DFT results

the study of a defect (r2SCAN+rVV10, along one configuration coordinate) gives Ag incorporated on the Zn sublattice (AgZn) in ordered ZnTe$_{0.8}$Se$_{0.2}$ [P3m1] a full width at half height of the defect luminescence band at 300 K of 0.27 eV and a total Huang-Rhys (HR) factor of the defect centre of 10.9.

the study of a defect (r2SCAN, along one configuration coordinate) gives Na incorporated on the Ge sublattice (NaGe) in GeNb$_2$O$_6$ [C2/c] a full width at half height of the defect luminescence band at 300 K of 0.60 eV and a total Huang-Rhys (HR) factor of the defect centre of 13.3.